Calculated properties

DFT-r2SCAN predicts that Y2PtCuGa4 [Amm2] has a plasma frequency ωp of 3.32 eV, a Fermi velocity vF (rms) of 5.24 ×10⁵ m/s, a bulk resistivity × electron mean free path of 25.5 ×10⁻¹⁶ Ω m², a minimum unscreened plasma frequency of 2.57 eV, a highest plasma frequency ωp in any direction of 3.80 eV and a ρ × λ (best axis) of 19.5 ×10⁻¹⁶ Ω m².